amorphous In-Ga-Zn-O (In:Ga:Zn = 3:2:1), O atom (neighbours Ga at 1.78 Å (which has 4 O), In at 2.12 Å (5 O), In at 2.12 Å (6 O); 2.34 Å from the defect) at interstitial H (charge -1; as H on metal; nearest metals Ga at 1.6 Å, In at 2.3 Å, Zn at 2.7 Å, In at 2.8 Å and In at 3.3 Å)
functional: LAK on r2SCAN geometries
remark: such values missed their lab check; a learned potential made the glass; usually not the lowest form at this charge
C_Q(¹⁷O): 5.06 MHz
electric field gradient asymmetry parameter: 0.45

amorphous Ga-Zn oxide (Ga:Zn = 2:1), O atom (bonded to 3 Ga at 1.86 to 1.87 Å), defect-free, quenched sample 3
functional: HSE06 on r2SCAN geometries
remark: such values missed their lab check; a learned potential made the glass
C_Q(¹⁷O): 5.19 MHz

amorphous In-Ga oxide (In:Ga = 2:1), O atom (bonded to 3 In and 1 Ga at 1.95 to 2.39 Å), defect-free, quenched sample 4
functional: DFT (r2SCAN)
remark: such values missed their lab check; a learned potential made the glass
C_Q(¹⁷O): 2.98 MHz
electric field gradient asymmetry parameter: 0.50